First-principles data

Q: What does r²SCAN on HSE06 geometries give for La on Hf's site in HfZrO4 [Pc] (polar orthorhombic phase, Hf and Zr in alternate (001) planes, charge +1, spin 1, about C1 symmetry, nucleus: Zr with 7 O at 2.03 to 2.28 Å, 7.62 Å from the atom with the most spin) (remark: a lower, rearranged state exists; the defect's images may have set the spin's place; the isotropic part lacks core polarization; in a test radical the isotropic part was over 25% off the all-electron value)?
A: The anisotropic component (A∥ − A_iso)/2 of the ⁹¹Zr hyperfine tensor is -2.89 MHz.

Q: What does HSE06 give for V(O)–N(O) in monoclinic zirconia [P2_1/c] (charge 0, spin 1/2, on the O site with 4 Zr at a mean 2.21 Å and the O site with 3 Zr at a mean 2.09 Å, about C1 symmetry, nucleus: Zr with 6 O at 2.08 to 2.28 Å and 1 N at 2.21 Å, 6.23 Å from the atom with the most spin) (remark: hardly checked against measurements for such a metal; the orbital term is left out, and may be large; the isotropic part lacks core polarization)?
A: The anisotropic component (A∥ − A_iso)/2 of the ⁹¹Zr hyperfine tensor is -0.90 MHz.